{"compound": "Br1 In2 P1", "system": "two-dimensional crystal, biaxially strained in plane by -1.2%", "method": "GGA-PBEsol", "mean distance to the nearest neighbour [Å]": 2.641, "height between the outermost atoms [Å]": 9.460, "shortest distance from P to its first shell of neighbours [Å]": 2.553, "longest distance from P to its first shell of neighbours [Å]": 2.788}
{"compound": "tetragonal CuCrTe₂ (copper chromium telluride)", "space_group": "P4̄m2, tetragonal", "system": "uniaxially strained by +2% along [100], zero transverse strain", "method": "GGA-PBEsol", "mean distance to the nearest neighbour [Å]": 2.572, "shortest distance from Cr to its first shell of neighbours [Å]": 2.608, "longest distance from Cr to its first shell of neighbours [Å]": 2.610}